First-principles data

Hf$_{2}$Pb$_{2}$P$_{3}$Cl$_{3}$ in P-6m2, No. 187
functional: r2SCAN+SOC
volume: 23.1 Å³ per atom

Ru$_{5}$CoLu$_{2}$B$_{4}$ in Cmmm, No. 65, +2% (010) biaxial strain, out-of-plane dimension fixed
functional: AM05
DOS within ~0.4 eV of E$_{F}$: 0.693 states/eV per atom
strain energy per atom: 16.91 meV per atom
average in-plane stress (tensile positive): 9.950 GPa

SrCaSi in Pnma
functional: HSE06@PBE
computed min. direct gap: 0.886 eV

Hf$_{2}$ZnMgO$_{6}$ in R3, No. 146
functional: GGA-PBEsol
m$_{e}$*: 0.41 m0

PdCoSi$_{4}$ in I4$_{1}$/amd, No. 141
functional: GGA-PBE
remark: doubtful: it includes the strain energy of another functional's geometry
E$_{form}$: -0.31 eV/atom

SiGe in P6$_{3}$/mmc, No. 194
functional: r²SCAN
remark: doubtful: it includes the strain energy of another functional's geometry
E$_{form}$: 0.47 eV/atom

Sc$_{2}$Y$_{3}$N$_{5}$ in R-3m, No. 166
functional: r2SCAN+rVV10
m$_{e}$*: 0.22 m0

Co3AlB6O15 in R3
functional: PBE+U
volume: 10.0 Å³ per atom

SnCd$_{2}$GeAs$_{4}$ in Fmm2, No. 42
functional: GGA-PBEsol
volume: 26.6 Å³ per atom

zinc blende gallium nitride, using the AlN cell parameters
functional: GGA-PBEsol
low-frequency dielectric constant: 9.3
experiment: unstrained GaN (zincblende, F-43m): static permittivity = 9.4 (300 K)

Ni2Cu3 in C2/m, -3% biaxial strain in the (001) plane
functional: r²SCAN
strain energy per atom: 18.07 meV per atom
average in-plane stress (tensile positive): -8.861 GPa

NbZrSe$_{2}$Te$_{2}$, two-dimensional crystal
functional: GGA-PBE
E$_{form}$: -0.85 eV/atom

Al$_{4}$PSb$_{2}$As in Pm, No. 6
functional: MACE-MPA-0 (machine-learned potential)
modulus of rigidity (Hill average): 30.45 GPa
Hill-averaged Young's modulus: 79.16 GPa
ν (Hill average): 0.300
Vickers hardness H$_{V}$ from an empirical formula: 4.598 GPa
longitudinal acoustic velocity (polycrystalline average): 5.345 km/s
transverse elastic wave velocity in the polycrystal: 2.858 km/s

Zn$_{3}$CdS$_{2}$Te$_{2}$ in Cmm2, No. 35, +2% (010) biaxial strain, out-of-plane dimension fixed
functional: r²SCAN
strain energy per atom: 7.266 meV per atom
average in-plane stress (tensile positive): 2.368 GPa

Cr$_{3}$NbO$_{8}$ in Pm, No. 6
functional: r2SCAN+rVV10
remark: doubtful: it includes the strain energy of another functional's geometry
E$_{form}$: -2.40 eV/atom

Mn$_{2}$SSe in C2/m, No. 12, +1.6% axial strain along [001] at fixed cross-section
functional: GGA-PBEsol
magnetic moment per atom: 0.00 μB/atom

SnTiPbSrO$_{6}$ in Pmm2, No. 25, using the BaSrTiSnO$_{6}$ cell parameters
functional: GGA-PBE
computed min. direct gap: 2.652 eV

MoZr$_{2}$HfO$_{8}$ in P-4m2, No. 115
functional: LDA (VWN)
magnetic moment per atom: 0.16 μB/atom

silver sulfide in Cmcm, No. 63, biaxially strained by +1.2% in the (100) plane
functional: GGA-PBEsol
a: 4.611 Å
length of lattice vector b: 7.021 Å
c: 7.284 Å
mass per unit volume: 6.980 g cm⁻³
average distance from each atom to its closest neighbor: 2.414 Å
shortest Ag–X distance (X in the first shell): 2.387 Å
experiment: unstrained Ag2S (acanthite, monoclinic, P21/c): density = 7.317 g/cm³

CaCl2 in R-3m
functional: HSE
computed E$_{g}$: 6.75 eV
experiment: CaCl2 (Pnnm): band gap = 10.5 eV (single crystal, XPS and quantum yield)

Sn$_{2}$Pb$_{6}$Se$_{3}$Te$_{5}$ in Amm2, No. 38, biaxially strained by -1% in the (001) plane
functional: GGA-PBEsol
a: 4.398 Å
length of lattice vector b: 8.794 Å
c: 25.13 Å
mass per unit volume: 8.051 g cm⁻³
average distance from each atom to its closest neighbor: 3.064 Å
shortest Se–X distance (X in the first shell): 2.995 Å

Ag$_{3}$Ir in Cmmm, No. 65, at 4 GPa
functional: optB88-vdW
computed E$_{g}$: 0.00 eV

Zn$_{3}$Hf$_{4}$ in P6/mmm, No. 191
functional: GGA-PBEsol
volume: 17.7 Å³ per atom

PdSeS in Pca2$_{1}$, No. 29, +1.6% (001) biaxial strain, out-of-plane dimension fixed
functional: rev-vdW-DF2
computed E$_{g}$: 0.00 eV
experiment: unstrained PdSeS (PdS2 type): band gap = 0.65 eV